First-principles data

CaCo2SiSb in I4mm, no. 107 (+2.4% biaxial strain in the (001) plane) was studied in HSE06, where its density of states within about 0.2 eV of the Fermi level equals 0.234 states/eV per atom, its energy relative to the unstrained cell equals 12.38 meV/atom and its mean in-plane stress, positive in tension equals 4.777 GPa.

Within PBEsol, SrPt3O6 in Cmmm, no. 65 is found to have a density of states within about 0.2 eV of the Fermi level of 0.178 states/eV per atom, a shear modulus (Hill average) of 58.32 GPa, a Young's modulus (Hill average) of 159.3 GPa, a Poisson's ratio (Hill average) of 0.366, a longitudinal speed of sound in a polycrystal of 5.151 km/s and a transverse speed of sound in a polycrystal of 2.369 km/s.

Within HISS+SOC, WIr in Cmmm, no. 65 is found to have a density of states within about 0.2 eV of the Fermi level of 0.575 states/eV per atom and a mean Fermi velocity of 4.254 10⁵ m/s.

Within TASK, Sc3ZnN in Pm-3m (remark: doubtful: the average over energy may be far from the value at the Fermi level itself, and can even change the other way) is found to have a density of states within about 0.2 eV of the Fermi level of 0.186 states/eV per atom.

HfTiZn in P4/nmm, no. 129 was studied in HSE06, where its density of states within about 0.2 eV of the Fermi level equals 0.614 states/eV per atom, its shear modulus (Hill average) equals 67.31 GPa, its Young's modulus (Hill average) equals 168.8 GPa, its elastic constant C11 equals 199.8 GPa, its elastic constant C12 equals 46.26 GPa and its elastic constant C13 equals 94.04 GPa.

TaNb3Mo4 in Pmmm was studied in PBEsol (remark: doubtful), where its density of states within about 0.2 eV of the Fermi level equals 0.603 states/eV per atom.

Within PBEsol, Ru5Cu in P-62m, no. 189 is found to have a density of states within about 0.2 eV of the Fermi level of 0.851 states/eV per atom, a shear modulus (Hill average) of 144.9 GPa, a Young's modulus (Hill average) of 376.9 GPa, an elastic constant C11 of 535.4 GPa, an elastic constant C12 of 216.8 GPa and an elastic constant C13 of 188.3 GPa.

Zr3SiSe in Cmcm, no. 63 (+1.6% biaxial strain in the (001) plane) was studied in PBEsol, where its density of states within about 0.2 eV of the Fermi level equals 0.653 states/eV per atom, its energy relative to the unstrained cell equals 5.264 meV/atom and its mean in-plane stress, positive in tension equals 2.404 GPa.